Calculated properties

| compound | case | method | remark | result |
|---|---|---|---|---|
| amorphous SiOCN with 11% H (modelled as Si40O40N18C10H14) | reaction Si-O + HF → Si-F + H-O of one molecule with one Si-O bond, at one 1.63 Å bond picked for a low transition state, with the attacked Si bonded to 4 O, and the leaving O to 2 Si at an angle of 144° to the bond | r2SCAN+rVV10 | the glass is a bond-switching model | zero-point correction to the energy of the molecule beside the bond before it reacts (relative to the free gas and the empty glass) 0.07 eV; zero-point correction to the transition-state energy (relative to the free gas and the empty glass) -0.01 eV; zero-point correction to the reaction energy (from the free gas and the empty glass) 0.11 eV |
| porous organosilicate glass (SiCOH) with two methyl groups to three Si (modelled as Si27C18O45H54) | reaction Si-O + HCl → Si-Cl + H-O of one molecule with one Si-O bond, at one 1.63 Å bond picked for a low product, with the attacked Si bonded to 3 O and 1 C, and the leaving O to 2 Si at an angle of 151° to the bond | r2SCAN+rVV10 | the glass is a bond-switching model | zero-point correction to the energy of the molecule beside the bond before it reacts (relative to the free gas and the empty glass) 0.05 eV; zero-point correction to the reaction energy (from the free gas and the empty glass) 0.13 eV |